Calculations on a C atom (in a molecule with no bond to the surface; bonded to O and Co; one of 6 alike) of intact adsorbed dicobalt hexacarbonyl tert-butylacetylene on α-cristobalite SiO2(101) with 4.9 single silanols per nm² (coverage 0.61 per nm²) with HSE06 ΔSCF on r²SCAN+rVV10 geometries (remark: its lab check passed, but had no case like this; less sure, as electrons probably drifted into a level that the hole pulls down) yield an EB(C 1s) (adsorbate-free surface E_vac = 0, calibrated to one experimental line) of 293.23 eV.